Simulation summary

Compound & Symmetry & System & measured & Functional & Remark & Result \\
\hline
BaNa2S2 & P-3m1 & - & - & PET-OMAD-S+D3(BJ) (machine-learned potential) & - & V/N 25.3 Å³ per atom \\
As2FeAlO6 & R3m & - & - & GGA-PBEsol & doubtful & harmonic average of the effective mass of holes over crystal directions 2.971 m_0 \\
TiCrCSi & R3m & -1.5% [0001] uniaxial strain & - & GGA-PBEsol & - & V/N 11.5 Å³ per atom \\
AgCuNiBi & F-43m & - & - & DFT-LDA & - & near-Fermi-level density of states (DOS, window half-width ≈ 0.2 eV) 0.342 states/eV per atom; Fermi velocity averaged over the Fermi surface 6.335 10⁵ m/s \\
NiBN2 & P-6m2 & - & - & PET-OMat-S (machine-learned potential) & doubtful: it includes the strain energy of another functional's geometry & heat of formation 0.28 eV/atom \\
Ga2SeS & P6_3mc & - & - & PBE+D3(BJ) & - & mean NN distance 2.409 angstrom; lattice parameter along the a axis 3.680 angstrom; length of lattice vector c 15.68 angstrom; mean Ga-site bond distance (CN = 4) 2.418 angstrom \\
TlAlSb2 & P-4m2 & - & - & SevenNet-l3i5 (machine-learned potential) & - & heat of formation -0.03 eV/atom \\
Ta3W2C5 & Immm & - & - & MACE-MPA-0 (machine-learned potential) & - & V/N 10.9 Å³ per atom \\
AlGaF6 & R-3 & (0001) plane strained biaxially by +1.5% & - & GGA-PBE & - & lowest q = 0 optical phonon frequency ν_opt (minus sign if imaginary) 86.21 1/cm; orientationally averaged electronic relative permittivity ε_r,∞ 2.084; static refractive index n(0) averaged over directions 1.444; n_e − n_o 0.000 \\
HfZr3S8 & I-42m & - & - & SevenNet-0 (machine-learned potential) & without LO-TO splitting & highest phonon wavenumber at q = 0 (without LO–TO splitting) 331 1/cm \\
HfZrS4 & P-3m1 & - & - & MACE-MPA-0+D3(BJ) (machine-learned potential) & - & V/N 21.8 Å³ per atom \\
AsPSe3 & C2/m & - & - & r2SCAN+rVV10 & - & lowest q = 0 optical phonon frequency ν_opt (minus sign if imaginary) 19.79 1/cm \\
gamma-Mg2SiO4 & - & under uniaxial strain of +2% in the [001] direction, other dimensions fixed & unstrained Mg2SiO4 (forsterite, Pnma): band gap 8.7 eV (300 K, normal-incidence specular reflectance) & HSE06@PBE & - & calculated band-gap energy 6.70 eV \\
Ti7Nb & Im-3m & - & - & GGA-PBEsol & - & near-Fermi-level density of states (DOS, window half-width ≈ 0.2 eV) 2.168 states/eV per atom \\
WN & F-43m & - & - & PW91 & - & near-Fermi-level density of states (DOS, window half-width ≈ 0.2 eV) 0.921 states/eV per atom; Fermi velocity averaged over the Fermi surface 4.799 10⁵ m/s \\
AuCu7In4 & P-3m1 & - & - & GGA-PBEsol & - & near-Fermi-level density of states (DOS, window half-width ≈ 0.4 eV) 0.224 states/eV per atom \\
CoPtPdNi & Cmmm & - & - & AM05 & - & net magnetization 0.82 μB per atom \\
cubic PbZrO3 & Pm-3m & started as Pm-3m & - & r2SCAN meta-GGA & - & heat of formation -2.71 eV/atom \\
NbCuCo2 & P4/mmm & - & - & GGA-PBEsol & without LO-TO splitting & highest phonon wavenumber at q = 0 (without LO–TO splitting) 268 1/cm \\
Ni3CuAl4 & R-3m & (0001) plane strained biaxially by -1% & - & SevenNet-l3i5 (machine-learned potential) & - & ΔE vs. the undeformed cell 2.218 meV/atom; mean in-plane stress (negative in compression) -2.951 GPa \\
Sr2TiRuO6 & I4/m & - & - & revPBE & - & near-Fermi-level density of states (DOS, window half-width ≈ 0.2 eV) 0.597 states/eV per atom \\
As2Se5 & Fdd2 & - & - & rev-vdW-DF2 & doubtful: it relaxed to a cell whose proportions differ from the given one's by over 8% & heat of formation 0.02 eV/atom \\
GeTi3O8 & P2/m & - & - & HSE06 hybrid DFT & - & calculated direct band gap 3.192 eV \\
PtAu & P-6m2 & +1% [0001] uniaxial strain & - & WC & - & near-Fermi-level density of states (DOS, window half-width ≈ 0.2 eV) 0.505 states/eV per atom; Fermi velocity averaged over the Fermi surface 7.388 10⁵ m/s \\